Calculated properties

Formula, Space group, System, Method, Remark, Result
trigonal Sc₂GeSe, P3m1, -, DFT (LDA), -, density of states within about 0.2 eV of the Fermi level 0.576 states/eV per atom
Ba2CoPtN, P4/mmm, -, DFT-PBEsol, not the ground state; doubtful, density of states within about 0.2 eV of the Fermi level 0.441 states/eV per atom; shear modulus (Hill average) 31.76 GPa; Young's modulus (Hill average) 83.74 GPa; elastic constant C11 124.5 GPa; elastic constant C12 38.78 GPa; elastic constant C13 31.55 GPa
PrFeSi, P4/nmm, -, DFT-PBEsol, -, density of states within about 0.2 eV of the Fermi level 4.309 states/eV per atom
monoclinic PtCd₂Ag₂, Cm, -, DFT (LDA), -, density of states within about 0.2 eV of the Fermi level 0.322 states/eV per atom
cubic Rh₇Ag, Fm3̄m, -, BEEF-vdW, -, density of states within about 0.2 eV of the Fermi level 1.704 states/eV per atom; shear modulus (Hill average) 105.7 GPa; Young's modulus (Hill average) 270.8 GPa; elastic constant C11 299.9 GPa; elastic constant C12 159.7 GPa; elastic constant C44 139.2 GPa
tetragonal MgLaIrGe₂, I4̄m2, "+3.6% [001] uniaxial strain, lateral dimensions fixed", DFT (LDA), -, density of states within about 0.2 eV of the Fermi level 0.522 states/eV per atom
orthorhombic Zn₇Cu, Fmmm, (010) plane strained biaxially by -4.5%, TASK, "doubtful: the k-mesh, or the interpolation on it, may be too coarse", density of states within about 0.2 eV of the Fermi level 0.236 states/eV per atom
tetragonal ZnMnSi, P4/nmm, -, DFT-r2SCAN, not the ground state, density of states within about 0.2 eV of the Fermi level 0.451 states/eV per atom; spin polarisation near the Fermi level -36.72 %; shear modulus (Hill average) 61.11 GPa; Young's modulus (Hill average) 156.4 GPa; elastic constant C11 190.3 GPa; elastic constant C12 67.62 GPa
tetragonal PdPtAuZn, I4/mmm, -, DFT-PBEsol, -, density of states within about 0.2 eV of the Fermi level 0.367 states/eV per atom; shear modulus (Hill average) 47.85 GPa; Young's modulus (Hill average) 132.7 GPa; elastic constant C11 257.9 GPa; elastic constant C12 138.0 GPa; elastic constant C13 188.6 GPa
α-NbPd₃, -, at 2 GPa, AM05, -, density of states within about 0.2 eV of the Fermi level 0.458 states/eV per atom; mean Fermi velocity 4.633 10⁵ m/s
rhombohedral Zr₂InB, R3̄m, -, DFT-HSE06, -, density of states within about 0.2 eV of the Fermi level 0.425 states/eV per atom; mean Fermi velocity 5.743 10⁵ m/s
ZrNb6Au, Amm2, -, DFT-r2SCAN, -, density of states within about 0.2 eV of the Fermi level 0.844 states/eV per atom
CuAl6, I4/mmm, -0.75% biaxial strain in the (001) plane, OFR2, -, density of states within about 0.2 eV of the Fermi level 0.356 states/eV per atom
TiWPt2Al4, Pmm2, "-3% biaxial strain in the (001) plane, other dimensions held", optB88-vdW, -, density of states within about 0.2 eV of the Fermi level 0.489 states/eV per atom
rhombohedral WB₂, R3̄m, -, rMS-RPBEl, -, density of states within about 0.2 eV of the Fermi level 0.297 states/eV per atom
Ru3CuAl4, Cmmm, -, DFT-PBEsol, -, density of states within about 0.2 eV of the Fermi level 0.308 states/eV per atom
tetragonal Cr₂Co₃, I4/mmm, at 20 GPa, MS-PBEl, -, density of states within about 0.2 eV of the Fermi level 1.010 states/eV per atom; largest spin moment on one atom 1.110 μB
orthorhombic PdSn₄, Ccce, "+3% [100] uniaxial strain, lateral dimensions fixed", DFT-PBEsol, doubtful, density of states within about 0.2 eV of the Fermi level 0.422 states/eV per atom
Ag4Cu3Al, I4/mmm, -, DFT-PBEsol, -, density of states within about 0.2 eV of the Fermi level 0.296 states/eV per atom; shear modulus (Hill average) 37.24 GPa; Young's modulus (Hill average) 102.1 GPa; elastic constant C11 159.6 GPa; elastic constant C12 118.0 GPa; elastic constant C13 123.0 GPa
CsMoSO6, P312, -, PBEsol+SOC, -, "density of states within about 0.2 eV of the Fermi level 0.200 states/eV per atom; largest spin moment on one atom 0.505 μB; largest orbital moment on one atom, in size 0.003 μB"
tetragonal SrZn₃Ga, I4mm, -, r2SCAN+D3(BJ), -, density of states within about 0.2 eV of the Fermi level 0.420 states/eV per atom
In3BN3P, Cm, -, vdW-DF-C09, -, density of states within about 0.2 eV of the Fermi level 0.063 states/eV per atom
tetragonal SrNi₂P₂, I4/mmm, -, mBEEF, -, density of states within about 0.2 eV of the Fermi level 0.581 states/eV per atom
tetragonal Ni₇GaAs₂, I4/mmm, -, mBEEF, -, density of states within about 0.2 eV of the Fermi level 0.414 states/eV per atom
VCd3, Pm-3m, -1% uniaxial strain along [110], BEEF-vdW, not the ground state, "density of states within about 0.2 eV of the Fermi level 0.808 states/eV per atom; mean Fermi velocity 4.077 10⁵ m/s; spin polarisation near the Fermi level 28.69 %; largest spin moment on one atom 2.651 μB; energy relative to the unstrained cell 0.411 meV/atom; uniaxial stress, positive in tension -0.649 GPa"
Pt2Mo-type VNi₂, Immm, (001) plane strained biaxially by +1.2%, vdW-DF3-opt1, -, density of states within about 0.2 eV of the Fermi level 0.894 states/eV per atom; mean Fermi velocity 3.420 10⁵ m/s
Hf3TiPt6, Amm2, -0.5% biaxial strain in the (001) plane, mBEEF, -, density of states within about 0.2 eV of the Fermi level 0.483 states/eV per atom
PtBiSe, Pmn21, +2.25% shear strain between [001] and [100], rSCAN, -, density of states within about 0.2 eV of the Fermi level 0.525 states/eV per atom
tetragonal Zr₃Rh₂Cu, P4/mmm, -, vdW-DF-cx, -, density of states within about 0.2 eV of the Fermi level 0.812 states/eV per atom
hexagonal V₃Nb₃Ge₂Si, P6̄2m, -, DFT-PBEsol, -, density of states within about 0.2 eV of the Fermi level 0.887 states/eV per atom; spin polarisation near the Fermi level -27.49 %; largest spin moment on one atom 0.769 μB
tetragonal Pt₃In, I4/mmm, -, SOGGA, -, density of states within about 0.2 eV of the Fermi level 0.886 states/eV per atom; mean Fermi velocity 3.374 10⁵ m/s; shear modulus (Hill average) 61.92 GPa; Young's modulus (Hill average) 170.7 GPa; elastic constant C11 292.4 GPa; elastic constant C12 191.0 GPa
orthorhombic Mo₄Al₃, Fmmm, -, BEEF-vdW, -, density of states within about 0.2 eV of the Fermi level 0.571 states/eV per atom